Simulation summary

Q: What does r2SCAN give for a free-standing [110] nanowire (d = 1.36 nm) of ScAl (Pm-3m) (modeled as a periodic Al18Sc18 cell of 36 atoms) (remark: magnetic here, unlike the bulk, perhaps spuriously; functionals differ widely on its moments)?
A: The largest atomic magnetic moment is 0.54 μB, the lowest atomic magnetic moment (negative if opposed to the largest) is -0.54 μB and the net sum of the atomic magnetic moments (per 36-atom cell) is 0.36 μB.

Task: estimate the PBEsol on rescaled r²SCAN geometries result for a free-standing 0.77 nm diameter [001] nanowire of Al3Hf (I4/mmm) (D022 structure, 24 atoms per repeat, as Al18Hf6) (remark: partly reconstructed from the ideal cut; functionals differ widely on its moments; its moments gain little, and may vanish with more k-points).
Answer: largest atomic magnetic moment 0.00 μB

Task: estimate the PBEsol on rescaled r²SCAN geometries result for a free-standing [100] nanowire (d = 1.7 nm) of TaP (I4_1md) (modeled as a periodic Ta24P24 cell of 48 atoms) (remark: another spin state competes).
Answer: largest atomic magnetic moment 0.26 μB, lowest atomic magnetic moment (negative if opposed to the largest) -0.09 μB and net sum of the atomic magnetic moments (per 48-atom cell) 0.45 μB

Q: What does r2SCAN give for cleavage along a (111) plane doped with Ru at Cu sites in Cu (Fm-3m) (Ru coverage 6.03 atoms nm⁻² or 1 per 3 primitive 1×1 cells, no net cell charge, cleavage through a 2.06 Å interlayer gap)?
A: The largest atomic magnetic moment (at a rigid opening of 0.25 Å) is 0.93 μB, the largest atomic magnetic moment (at a rigid opening of 0.45 Å) is 1.06 μB, the largest atomic magnetic moment (at a rigid opening of 0.65 Å) is 1.21 μB, the largest atomic magnetic moment (at a rigid opening of 0.9 Å) is 1.33 μB, the largest atomic magnetic moment (at a rigid opening of 1.4 Å) is 1.40 μB and the largest atomic magnetic moment (at a rigid opening of 2.2 Å) is 1.39 μB.

Task: estimate the r2SCAN result for cleavage along a (100) plane doped with Sn at Mo sites in Mo (Im-3m) (Sn coverage 2.52 atoms nm⁻² or 1 per 4 primitive 1×1 cells, no net cell charge, cleavage through a 1.58 Å interlayer gap) (remark: r2SCAN probably overstates the clean faces' magnetism).
Answer: largest atomic magnetic moment (at a rigid opening of 2.2 Å) 0.50 μB and largest atomic magnetic moment (rigidly separated, far apart) 0.52 μB

Task: estimate the r2SCAN result for cleavage on the (100) plane of TiAl (P4/mmm) (L10 structure, cut between atomic planes 1.99 Å apart, with Ti and Al outermost on both sides) (remark: r2SCAN probably overstates the clean faces' magnetism).
Answer: largest atomic magnetic moment (at a rigid opening of 0.45 Å) 0.37 μB, largest atomic magnetic moment (at a rigid opening of 0.6 Å) 0.38 μB, largest atomic magnetic moment (at a rigid opening of 0.71 Å) 0.40 μB, largest atomic magnetic moment (at a rigid opening of 0.8 Å) 0.64 μB, largest atomic magnetic moment (at a rigid opening of 1.05 Å) 0.75 μB and largest atomic magnetic moment (at a rigid opening of 1.4 Å) 0.80 μB